Calculated properties

crystal & method & remark & result \\
\hline
Ti$_{5}$Te$_{4}$ (100) on ScNiSb (110) & r²SCAN+rVV10 & this method failed a lab check: work of separation & work of separation (WoS) 1.23 J m-2 \\
I-42m Zr3GeO8(103) on Fddd RuGa2(111) & r²SCAN+rVV10 & - & work of separation (WoS) 1.90 J m-2; shortest interatomic distance across the interface 1.90 Å; potential step due to the interface dipole 0.278 eV \\
F-43m SiC(110) on P-421m BaSe3(100) & r²SCAN+rVV10 & - & work of separation (WoS) 1.53 J m-2; shortest interatomic distance across the interface 2.00 Å; potential step due to the interface dipole -0.700 eV \\
ScNiBi (100) on top of Mg$_{3}$Sb$_{2}$ (10-11) & r²SCAN+rVV10 with HSE06 band edges & - & band offset VBM(film) − VBM(substrate) 0.745 eV; band offset CBM(film) − CBM(substrate) 0.432 eV \\
ZrTe$_{3}$ (001) on BaAgP (10-10) & r²SCAN+rVV10 & this method failed a lab check: work of separation & work of separation (WoS) 0.589 J m-2 \\
Pm-3m CsBr(110) on I-42d SiO2(100) & r²SCAN+rVV10 & - & shortest interatomic distance across the interface 2.23 Å \\
rhombohedral LaAlO$_{3}$ (10-14) on top of AlP (110) & r²SCAN+rVV10 with HSE06 band edges & - & band offset VBM(film) − VBM(substrate) -3.17 eV; band offset CBM(film) − CBM(substrate) -0.188 eV \\
C2/c Y2MoO6(100) on Fm-3m CaF2(110) & r²SCAN+rVV10 & - & work of separation (WoS) 0.891 J m-2; shortest interatomic distance across the interface 2.19 Å; potential step due to the interface dipole 1.98 eV \\